DFT results

YPd$_5$Al$_2$ [I4/mmm], P = 15 GPa by PET-OMat-S (machine-learned potential) → volume 14.7 Å³/atom
GeFBr [C2/m] by r2SCAN+rVV10 → volume 23.7 Å³/atom